With DFT-PBEsol, we obtain for an isolated sheet of In₃Se₂S (strained +0.5% along both in-plane axes) an E_strained − E_unstrained of 0.249 meV/atom and an average in-plane stress σ_2D (+ tensile, − compressive) of 0.359 N/m.
Calculations on InP (-1.5% [110] uniaxial strain) with DFT-PBEsol yield an E_strained − E_unstrained of 1.621 meV/atom and a uniaxial stress (+ tensile, − compressive) of -1.351 GPa.
Calculations on B20 CoSi in P213 (+1% biaxial strain in the (001) plane) with AM05 yield an E_strained − E_unstrained of 3.014 meV/atom and an average in-plane stress (σ_xx + σ_yy)/2 (tensile > 0) of 4.437 GPa.
With PET-OMAD-S (machine-learned potential), we obtain for GaAlPAs in R3m (-1% biaxial strain in the (11-20) plane) an E_strained − E_unstrained of 1.935 meV/atom and an average in-plane stress (σ_xx + σ_yy)/2 (tensile > 0) of -1.474 GPa.